the gas-phase EI fragmentation pathway NbCl5(AsH3) + e⁻ → [NbCl5]⁺ + AsH3 + 2e⁻ was studied in CCSD(T)//ωB97X-D3(BJ) (remark: not checked against measurements), where its thermochemical onset at 0 K equals 10.65 eV.
Within B2GP-PLYP-D3(BJ)//ωB97X-D3(BJ), the gas-phase dissociative ionization e⁻ + V(NMe2) → V + NMe2⁺ (rearranged) + 2 e⁻ (remark: not checked against measurements; a ground state's spin is unsure) is found to have a thermochemical onset at 0 K of 8.54 eV.
Within ωB97M-V//ωB97X-D3(BJ), ion-pair production in the gas phase (e + Cr(CO)5(N2) → CO⁺ + Cr(CO)4(N2)⁻ + e) (remark: not checked against measurements) is found to have a thermochemical onset at 0 K of 14.11 eV.
Within PBE0-D3(BJ)//ωB97X-D3(BJ), the gas-phase dissociative ionization e⁻ + NiCl2(tmeda) → NiCl2 + tmeda⁺ + 2 e⁻ (tmeda: tetramethylethylenediamine) (remark: not checked against measurements) is found to have a thermochemical onset at 0 K of 9.12 eV.
the gas-phase dissociative electron attachment e⁻ + ZrPh(OMe)3 → ZrPh(OMe)2 + OCH3⁻ was studied in ωB97M-V//ωB97X-D3(BJ) (remark: not checked against measurements), where its thermochemical onset at 0 K equals 3.58 eV.
Within ωB97M-V//ωB97X-D3(BJ), the gas-phase dissociative ionization e⁻ + V(OH)(OEt)3 → V(OH)(OEt)2⁺ + OEt + 2 e⁻ (remark: not checked against measurements; a structure keeps a stray imaginary mode) is found to have a thermochemical onset at 0 K of 10.21 eV.
the gas-phase dissociative electron attachment e⁻ + SeMe(NiPr2) → SeMe + NiPr2⁻ was studied in r2SCAN-D4//ωB97X-D3(BJ) (remark: not checked against measurements), where its thermochemical onset at 0 K equals 1.08 eV.
the gas-phase dissociative ionization e⁻ + Ti(OMe)4(AsH3) → Ti(OMe)4 + AsH3⁺ + 2 e⁻ was studied in r2SCAN-D4//ωB97X-D3(BJ) (remark: not checked against measurements), where its thermochemical onset at 0 K equals 9.82 eV.
Within ωB97M-V//ωB97X-D3(BJ), the gas-phase dissociative electron attachment e⁻ + Mn(OH)(acac) → Mn(acac) + OH⁻ (acac: acetylacetonato) (remark: not checked against measurements) is found to have a thermochemical onset at 0 K of 2.73 eV.
Within r2SCAN-D4//ωB97X-D3(BJ), the gas-phase dissociative ionization e⁻ + TiCl3(hfac) → TiCl3⁺ + hfac + 2 e⁻ (hfac: hexafluoroacetylacetonato) (remark: not checked against measurements) is found to have a thermochemical onset at 0 K of 12.69 eV.
Within PBE0-D3(BJ)//ωB97X-D3(BJ), the gas-phase ion-pair formation e⁻ + Sn(MeCp)2 → Sn(MeCp)⁺ + MeCp⁻ + e⁻ (remark: not checked against measurements) is found to have a thermochemical onset at 0 K of 6.10 eV.
the gas-phase dissociative electron attachment e⁻ + YCl2(NEt2) → YCl2 + NEt2⁻ was studied in CCSD(T)//ωB97X-D3(BJ) (remark: not checked against measurements), where its thermochemical onset at 0 K equals 3.18 eV.
Within ωB97M-V//ωB97X-D3(BJ), the gas-phase dissociative electron attachment e⁻ + LaH(NEtMe)2 → LaH(NEtMe) + NEtMe⁻ (remark: not checked against measurements) is found to have a thermochemical onset at 0 K of 3.03 eV.
Within B2GP-PLYP-D3(BJ)//ωB97X-D3(BJ), the gas-phase dissociative electron attachment e⁻ + Ti(vinyl)(NMe2)3 → Ti(NMe2)3 + C2H3⁻ (remark: not checked against measurements) is found to have a thermochemical onset at 0 K of 2.79 eV.
the gas-phase ion-pair formation e⁻ + BCl(NMe2) → BCl⁻ + NMe2⁺ (rearranged) + e⁻ was studied in B2GP-PLYP-D3(BJ)//ωB97X-D3(BJ) (remark: not checked against measurements), where its thermochemical onset at 0 K equals 9.59 eV.
the gas-phase ion-pair formation e⁻ + NiF(iPr-amd) → NiF⁻ + iPr-amd⁺ (rearranged) + e⁻ (iPr-amd: N,N'-diisopropylacetamidinato) was studied in PBE0-D3(BJ)//ωB97X-D3(BJ) (remark: not checked against measurements; a ground state's spin is unsure), where its thermochemical onset at 0 K equals 8.04 eV.
Within ωB97M-V//ωB97X-D3(BJ), the gas-phase dissociative ionization e⁻ + TaCl4(hfac) → TaCl3(hfac) + Cl⁺ + 2 e⁻ (hfac: hexafluoroacetylacetonato) (remark: not checked against measurements) is found to have a thermochemical onset at 0 K of 16.33 eV.
the gas-phase dissociative ionization e⁻ + Mg(NEt2)(OH) → Mg(NEt2) + OH⁺ + 2 e⁻ was studied in CCSD(T)//ωB97X-D3(BJ) (remark: not checked against measurements), where its thermochemical onset at 0 K equals 17.74 eV.
Within ωB97M-V//ωB97X-D3(BJ), the gas-phase dissociative electron attachment e⁻ + MoCl2(NCMe) → MoCl(NCMe)⁻ (rearranged) + Cl (NCMe: acetonitrile) (remark: not checked against measurements) is found to have a thermochemical onset at 0 K of 2.70 eV.
Within PBE0-D3(BJ)//ωB97X-D3(BJ), the gas-phase dissociative electron attachment e⁻ + Y(iPr-fmd)3 → Y(iPr-fmd)2⁻ + iPr-fmd (iPr-fmd: N,N'-diisopropylformamidinato) (remark: not checked against measurements; a ground state's spin is unsure) is found to have a thermochemical onset at 0 K of 5.33 eV.
Within PBE0-D3(BJ)//ωB97X-D3(BJ), the gas-phase dissociative ionization e⁻ + Mo(acac)3 → Mo(acac)2 + acac⁺ (rearranged) + 2 e⁻ (acac: acetylacetonato) (remark: not checked against measurements) is found to have a thermochemical onset at 0 K of 12.33 eV.
the gas-phase dissociative electron attachment e⁻ + GaMe(Me-amd) → Ga(Me-amd) + CH3⁻ (Me-amd: N,N'-dimethylacetamidinato) was studied in CCSD(T)//ωB97X-D3(BJ) (remark: not checked against measurements), where its thermochemical onset at 0 K equals 1.24 eV.
Within CCSD(T)//ωB97X-D3(BJ), the gas-phase dissociative electron attachment e⁻ + GaMe2(OAc) → GaMe(OAc)⁻ + CH3 (remark: not checked against measurements) is found to have a thermochemical onset at 0 K of 1.86 eV.
the gas-phase dissociative ionization e⁻ + Zr(vinyl)(NMe2)3 → Zr(vinyl)(NMe2)2 + NMe2⁺ (rearranged) + 2 e⁻ was studied in r2SCAN-D4//ωB97X-D3(BJ) (remark: not checked against measurements), where its thermochemical onset at 0 K equals 9.50 eV.